Calculated properties

At the LAK on r2SCAN geometries level, an O atom (bonded to 2 In and 1 Ga at 1.95 to 2.16 Å) in a-InGaZnO4 at a low density of 5.24 g/cm³ (undefected host, quenched structure no. 7) (remark: such values missed their lab check; a learned potential made the glass) shows a quadrupole coupling C_Q of ¹⁷O of 4.61 MHz.